According to r2SCAN-L, FeVO4 [F222] has a magnetic moment per atom of 0.0 μ_B/atom.
At the WC level, Si₃C [P3m1] (at p = 15 GPa) shows an atomic volume of 13 Å³/atom.
According to DFT-r2SCAN, ordered Cd₀.₅Zn₀.₅S [P3m1] (-1% (0001) biaxial strain) has an energy relative to the unstrained structure of 1.737 meV per atom and an average in-plane stress (σ_xx + σ_yy)/2 (tensile > 0) of -1.136 GPa.
At the DFT-PBEsol level, yttrium nickel silicide (YNi₄Si) [Cmmm] shows a min. optical phonon freq. at Γ (imag. as negative) of 112.3 cm-1.
According to DFT-PBEsol, NaCl-type chromium monocarbide has a density of states within about 0.2 eV of the Fermi energy of 1.090 states/eV per atom, an avg. Fermi velocity v_F of 2.849 10⁵ m/s, a spin polarization near E_F of 35.32 % and a maximum local spin moment of 0.593 μB.
According to r2SCAN+rVV10, strontium lead oxide (SrPbO₂) [Pmc2₁] has a conduction-band effective mass of 0.36 m0.
At the PET-OMat-S (machine-learned potential) level, intermetallic BaY₂Ag₃ [P4/mmm] shows a compression modulus of 45 GPa.
At the DD-RSH-CAM level, ordered Cs₀.₅Li₀.₅CuBr₂ [I222] (-1% [100] uniaxial strain) (remark: doubtful: the differences between the cells may be largely numerical noise or rounding) shows a calculated band-gap energy of 5.9 eV.